H2O adsorbed on bare Cu(111), coverage 1.14 per nm², intact | r2SCAN+rVV10 | deformation energy of the substrate: 0.03 eV | molecular deformation energy on adsorption: 0.00 eV | interaction term of the adsorption energy, with adsorbate and surface in their deformed geometries: -0.46 eV | adsorption energy contribution from nonlocal vdW correlation: -0.13 eV | ΔZPE of adsorption: 0.06 eV | highest-frequency harmonic mode of the adsorbate: 3800 cm^-1
C [Fd-3m], glide on (111) with slip vector 1/6[11-2], glide set, free-hole concentration of 2×10²⁰ cm⁻³ | HSE06 on r2SCAN geometries (remark: not checked against measurements) | unstable SFE with out-of-plane relaxation only: 6085 mJ/m² | generalized stacking fault energy (GSFE) at the end of the slip path, relaxed only normal to the fault plane: 312 mJ/m²
e + W(CO)4 → CO + W(CO)3+ + 2e (dissociative ionization, gas phase) | ωB97M-V//ωB97X-D3(BJ) (remark: not checked against measurements; far from the other functionals) | thermochemical threshold at 0 K: 9.57 eV
silanol-terminated SiO2 (α-cristobalite, (101) face) with 4.9 single ≡Si–OH sites per nm², Cl atom (in Cl3H2HfO3Sn; bonded to Hf; accepting an H bond from O; one of 3 alike) of the adsorbed product of the step Sn-O-H* + HfCl4 → Sn-O-HfCl3* + HCl (earlier: SnCl4 binds at O-H and loses Cl as HCl, then H2O replaces the grafted group's Cl with OH, releasing HCl (three times)), coverage 0.61 × 10¹⁴ cm⁻² | PBEsol ΔSCF on r2SCAN+rVV10 geometries (remark: its lab check passed, but had no case like this; the product may have lower forms) | Cl 2p3/2 binding energy (referenced to the vacuum level of the adsorbate-free surface, calibrated to one measured line): 204.85 eV
bare Mo(110), surface Mo atom (bonded to 10 Mo, and to C and Pt of the adsorbate; 0.1 Å above the adsorbate-free surface's top heavy atom; one of 2 alike) beside the adsorbed product of the step Pt(MeCp)Me3 → Pt(MeCp)Me2* + Me*, coverage 0.89 per nm² | r2SCAN on r2SCAN+rVV10 geometries (remark: the product may have lower forms) | ground-state QTAIM charge of Mo: 0.38 e | Bader charge of Mo with the core hole (hole charge included): -0.08 e
monoclinic HfO2 [P21/c], Al on Hf's site next to F on O's site, charge +1, spin 1/2, on the O site with 3 Hf at a mean 2.08 Å, about C1 symmetry, nucleus: Al with 5 O at 1.84 to 2.00 Å, part of the defect, 2.91 Å from the atom with the most spin | DD-PBE0 on HSE06 geometries (remark: a lower, rearranged state exists) | ²⁷Al quadrupolar coupling constant: 10.0 MHz | integrated spin magnetization in the atom's Voronoi volume: -0.004 electrons
In2Mg5 [Ibam], r²SCAN geometry, c < a < b setting | LAK + Boltzmann transport with a constant mean free path (remark: the same calculation in r2SCAN missed its lab check) | initial slope dρ_H/dB of the ordinary Hall resistivity for B ∥ a at 295 K (negative if electron-like): -1.19 ×10⁻¹⁰ m³/C | ordinary low-field Hall coefficient RH for B ∥ b at 295 K (negative for electrons): -0.381 ×10⁻¹⁰ m³/C | low-field ordinary Hall coefficient RH at 295 K for B ∥ c: 1.07 ×10⁻¹⁰ m³/C | direction-averaged ordinary low-field Hall coefficient RH at 295 K (negative for electrons): -0.167 ×10⁻¹⁰ m³/C
formation of H2O and GeF(OH)(GeH3)2 from H2O2 and GeHF(GeH3)2 in aqueous solution, 1 M in pure H2O, no dissociation, no explicit solvent waters | r2SCAN-D4/SMD//B3LYP-D4 (remark: checked against only a few measurements) | free-energy change ΔG from reactants to products at 25 °C: -373.7 kJ/mol
Sn on Ga's site near the interface of amorphous Al2O3 on amorphous InGaZnO4, 2.5 Å into the amorphous InGaZnO4 from interface 1 | HISS (remark: one site in one model; shallow levels aren't counted) | only stable charge state within the gap of amorphous InGaZnO4: 1 e
β-Si3N4(0001) with mixed NH2 (6.0 per nm²) and NH (6.0 per nm²) termination, reaction N-SiCl3* + N2H4 → N-SiCl2(NHNH2)* + HCl (co-reactant's ligand exchange; following N-H* + SiCl4 → N-SiCl3* + HCl; the grafted Si is bonded to one NH of the surface), surface supercell of 1.50 nm² | ωB97M-V//r2SCAN+rVV10 with a CCSD(T) cluster correction (remark: not checked against measurements; other bonds change too) | reaction energy after desorption of the gaseous product, relative to the separated reactants: 0.26 eV | energy of the adsorbed products relative to the separated reactants, before desorption: -0.76 eV | desorption energy of the gaseous product: 1.01 eV
homogeneous gas reaction in which Ru(CO)4 oxidatively adds HI to afford RuHI(CO)4 | PBE0-D3(BJ)//ωB97X-D3(BJ) (remark: the same calculation in ωB97M-V missed its lab check on transition metals' reaction enthalpies) | enthalpy change from reactants to products at 298 K: -172.2 kJ/mol
non-crystalline InGaZnO4 formed by cooling at 3 kelvin per picosecond, O atom (bonded to 1 In and 2 Ga at 1.86 to 2.11 Å), sample 3, generated by quenching, no defect introduced | DFT-r2SCAN (remark: such values missed their lab check; a learned potential made the glass) | electric quadrupole coupling constant C_Q of the O-17 nucleus: 4.85 MHz | EFG asymmetry parameter η: 0.29